Computed values

sodium antimonide (NaSb) (space group P4/mmm), +1% biaxial strain in the (001) plane
functional: DFT (PBEsol)
lattice constant a: 3.270 Å
lattice constant c: 4.788 Å
density: 4.695 g/cm³
mean distance to the nearest neighbour: 3.270 Å
shortest distance from Sb to its first shell of neighbours: 3.270 Å
longest distance from Sb to its first shell of neighbours: 3.328 Å
experimental value: unstrained NaSb (monoclinic, P21/c): density 4.03 g/cm³ (calculated density)

lanthanum yttrium tantalum oxide (LaYTa2O8) (space group P2), +0.8% biaxial strain in the (001) plane
functional: DFT (PBE)
lattice constant a: 5.283 Å
lattice constant b: 5.716 Å
lattice constant c: 5.396 Å
density: 7.361 g/cm³
mean distance to the nearest neighbour: 2.008 Å
shortest distance from Ta to its first shell of neighbours: 1.888 Å